First-principles data

- AlGaSeTe [No. 156], neutral selenium vacancy defect (site 1 of 4), vs. pure elements, 48 atoms/cell: r²SCAN+D3(BJ) formation energy 3.6 eV
- NiO₄Zn₂ [No. 74], copper substitutional on zinc (6-fold site), 1 out of 8: r2SCAN substitution energy 1.6 eV
- AuBiInNi₃ [No. 156], neutral nickel vacancy defect (next to 3 Au, 3 Bi, 2 In and 6 Ni), 36 atoms per supercell: PBEsol density of states within about 0.4 eV of the Fermi level 0.578 states/eV per atom
- HfSe₄Te [No. 12], 2D sheet, 1-layer: HSE03+SOC calculated band gap 1.2 eV
- ε-FeSi [P213], Zn substituting for Si, 1 in 16: r2SCAN (remark: doubtful: the cells may be in different spin or electronic states, so their differences needn't come from the stated change) substitution energy 1.1 eV
- Mo₄Si₃V, slab cut parallel to the (101) plane, slab thickness of about 11 Å, indexed in the ordered cell, Mo atoms nearest the surface replaced with W: vdW-DF-cx calculated band gap 0.0 eV
- Ta₂TiW₈, slab cut parallel to the (001) plane, slab thickness of about 14 Å, indexed in the ordered cell, W atoms nearest the surface replaced with Mo: PBEsol work function 3.9 eV
- AlBa₂Pt₂(10-10) surface [No. 166], t_film = 6.3 Å: HSE06 (remark: doubtful: it includes the strain energy of another functional's geometry) surface energy 0.7 J/m²
- La3CdAlS7 [P63], neutral Cd interstitial, 24-atom cell: PBE0-1/3 calculated gap between filled and empty levels 2.189 eV
- TaCo2Ga [Fm-3m], (110) surface, 8.3 Å film: PBEsol mean distance to the nearest neighbour 2.454 Å, distance between the film's outermost nuclei 6.475 Å, shortest distance between two atoms 2.396 Å
- InPd₂(010) surface [No. 62], t_film = 6.3 Å: HSE06 (remark: doubtful) work function 4.4 eV
- Li6TaNb4VCo6Al6 [P1]: SG4 elastic Debye temperature 524.6 K
- chalcopyrite magnesium germanium phosphide: SOGGA calculated widest gap near the Fermi level 1.173 eV, calculated gap between filled and empty levels 1.173 eV; vs observed: MgGeP2 (sphalerite, F-43m): band gap = 2.0 eV
- copper(II) oxide (CuO) [No. 131], tin substitutional on copper, 1 out of 16: HSE06 density of states within about 0.4 eV of the Fermi level 0.380 states/eV per atom
- CaMnF6 [C2/m]: optPBE-vdW largest spin moment on one atom 2.661 μB
- CGeSi₃ [No. 44]: SOGGA formation energy 0.1 eV per atom
- AuCuPt₂ [No. 166]: HISS density of states within about 0.2 eV of the Fermi level 0.309 states/eV per atom, mean Fermi velocity 10.74 10⁵ m/s
- HfZrS2Te2, Bi substituting for Te (next to 2 Hf and 1 Zr) in a sheet, 25% Bi: HSE06 (remark: doubtful) work function 5.3 eV
- Sr2CdAsSb [Cmc21], Sn substituting for Sb, 1 in 6: optB88-vdW (remark: doubtful: it includes the strain energy of another functional's geometry) substitution energy 1.3 eV
- AlGa₂N₂P(100) surface [No. 44], t_film = 6.8 Å: GAM ionization energy 5.4 eV
- CdMg₅Te₆ [No. 8]: SevenNet-l3i5+D3(BJ) (machine-learned potential) volume 33 Å³ per atom
- KNa2P [Fm-3m], (110) surface, 10.1 Å film: SCAN+rVV10 (remark: doubtful: it includes the strain energy of another functional's geometry) surface energy 0.5 J/m²
- Ta2VW3 [P4/mmm]: PBEsol volume 16 Å³ per atom
- Au₃V(100) surface [No. 129], t_film = 9.3 Å: r2SCAN mean distance to the nearest neighbour 2.629 Å, distance between the film's outermost nuclei 7.916 Å, shortest distance between two atoms 2.196 Å